[DFT (LDA)] Ta3SbO10 (space group Pmm2): CBM effective mass = 0.61 m_e
[DFT-PBE] YTaBr2Cl6 (space group P1), under uniaxial strain of +0.5% in the [001] direction: CBM effective mass = 2.19 m_e
[DFT-r2SCAN] PbTiN2 (space group P4/nmm) (remark: doubtful): CBM effective mass = 0.34 m_e
[optB88-vdW] Ga3Al3NAs5 (space group Pmm2), -1.6% biaxial strain in the (001) plane (remark: doubtful): CBM effective mass = 0.07 m_e
[DFT-r2SCAN] gallium telluride (GaTe), isolated sheet, biaxial in-plane strain ε = -2%: CBM effective mass = 0.28 m_e
[DFT-PBEsol] NaNbO2S (space group P4/mmm), at 5 gigapascals (remark: doubtful): CBM effective mass = 0.23 m_e
[DFT (LDA)] BiSbI6, isolated sheet, uniaxial strain ε_xx = -2%, x ∥ shortest lattice vector: CBM effective mass = 0.31 m_e
[GLLB-SC] HfZrO4 (space group Pmmn): CBM effective mass = 1.19 m_e
[DFT-PBE] GeC4Si3 (space group P3m1): CBM effective mass = 0.51 m_e
[DFT-PBE] BaPS3 (space group P21/c): CBM effective mass = 1.20 m_e
[DFT-PBE] CdMgAl4O8 (space group F-43m): CBM effective mass = 0.33 m_e
[DFT-r2SCAN] KScSn2O6 (space group Amm2): CBM effective mass = 0.26 m_e
[DFT-PBEsol] Zn3STe2 (space group P3m1): CBM effective mass = 0.11 m_e
[DFT-PBE] Al3As2Sb (space group Imm2): CBM effective mass = 0.34 m_e
[DFT-PBEsol] InGaAl2O6 (space group Cm), (010)-plane biaxial strain: -1.5%: CBM effective mass = 0.30 m_e
[rSCAN] CdSeMoO6, isolated sheet, biaxial in-plane strain ε = +1.5% (remark: doubtful): CBM effective mass = 3.15 m_e
[WC] MgCdTe2 (space group P3m1): CBM effective mass = 0.11 m_e
[DFT-r2SCAN] orthorhombic sodium chromate (remark: doubtful): CBM effective mass = 3.28 m_e
[DFT-PBEsol] BaAg2SnS4 (space group I222), +1% biaxial strain in the (001) plane (remark: doubtful: the gap is so narrow that the bands may be inverted): CBM effective mass = 0.30 m_e
[DFT-PBEsol] HfSn3O8 (space group P-42m), at 4 gigapascals: CBM effective mass = 0.23 m_e
[GFN1-xTB (tight binding)] W3MoS3Se5 (space group P3m1), ε_biax = -3.6% in the (0001) plane, all other strains zero: CBM effective mass = 0.73 m_e
[DFT-PBE] TiSi3O8 (space group C2): CBM effective mass = 4.68 m_e
[DFT-PBEsol] HfWO5 (space group Pmc21): CBM effective mass = 1.74 m_e
[DFT-PBE] tantalum pentoxide (Ta2O5) (space group C2/m), (100)-plane biaxial strain: +1%: CBM effective mass = 0.74 m_e